Calculated properties

We ran RPBE + Boltzmann transport with electron-phonon scattering on B19 IrW (axes b < a < c) (remark: the same calculation in r2SCAN missed its lab check) and found that its phonon-limited electrical resistivity along a at 295 K is 11.9 micro-ohm cm, its phonon-limited electrical resistivity along b at 295 K is 11.7 micro-ohm cm, its c-axis phonon-limited resistivity at 295 K is 12.2 micro-ohm cm, its electron-phonon resistivity ρ_e-ph at 295 K (inverse of the orientationally averaged conductivity) is 11.9 micro-ohm cm and its carrier mean free path of the electrons at 295 K, as the ρλ product over the electron-phonon resistivity is 6.57 nm.
We ran r2SCAN + Boltzmann transport with electron-phonon scattering on orthorhombic molybdenum diphosphide [Cmc2₁] (axes a < c < b) (remark: this method missed its lab check) and found that its phonon-limited electrical resistivity along a at 295 K is 45.0 micro-ohm cm, its phonon-limited electrical resistivity along b at 295 K is 53.4 micro-ohm cm, its c-axis phonon-limited resistivity at 295 K is 28.6 micro-ohm cm, its electron-phonon resistivity ρ_e-ph at 295 K (inverse of the orientationally averaged conductivity) is 39.5 micro-ohm cm and its carrier mean free path of the electrons at 295 K, as the ρλ product over the electron-phonon resistivity is 13.0 nm.
When rock-salt YS [Fm-3m] is calculated with RPBE + Boltzmann transport with electron-phonon scattering (remark: the same calculation in r2SCAN missed its lab check), the electron-phonon resistivity ρ_e-ph at T = 295 K is 30.1 micro-ohm cm and the carrier mean free path of the electrons at 295 K, as the ρλ product over the electron-phonon resistivity is 3.39 nm.
When CsCl-type FeTi is calculated with PBEsol + Boltzmann transport with electron-phonon scattering (remark: the same calculation in r2SCAN missed its lab check), the electron-phonon resistivity ρ_e-ph at T = 295 K is 7.15 micro-ohm cm and the carrier mean free path of the electrons at 295 K, as the ρλ product over the electron-phonon resistivity is 27.1 nm.